Sn4SbAs2 (I-42m), (101) slab, 5.2 Å thick film
functional: r2SCAN+D3(BJ)
vacuum work function: 4.60 eV

ScGaN2 (C2/m), neutral gallium monovacancy, 32-atom supercell, elemental reference states
functional: PBEsol
energy of formation: 5.15 eV

Mg3Ni4P4 (C2/m), neutral nickel-on-magnesium antisite (6-fold site), 33 atoms/cell
functional: HSE06
electronic density of states near the Fermi level (within about 0.4 eV): 0.285 states/eV per atom

YScPd4Sn2 (R-3m), (11-20) surface, 6.9 Å film
functional: LDA
remark: doubtful: it includes the strain energy of another functional's geometry
specific surface energy: 1.46 J/m2